Simulation summary

PBEsol gives the bcc iron(111) surface (Im$\bar{3}$m) (t$_{film}$ = 5.6 Å) a D(E) averaged from about 0.2 eV below to about 0.2 eV above E$_F$ of 1.557 states/eV per atom, a spin polarisation near the Fermi level of -1.45 % and a largest single-site spin moment (m$_{max}$) of 2.702 Bohr magnetons.